DFT results

- C18H16O5 (space group P-1): r2SCAN+rVV10 number of electrons in occupied 2p states per C atom 2.7, DOS-weighted average of E − E$_{VBM}$ over occupied C 2p states -5.34 eV, number of electrons in occupied 1s states per H atom 0.7, DOS-weighted average of E − E$_{VBM}$ over occupied H 1s states -5.79 eV, number of electrons in occupied 2p states per O atom 4.2, DOS-weighted average of E − E$_{VBM}$ over occupied O 2p states -4.64 eV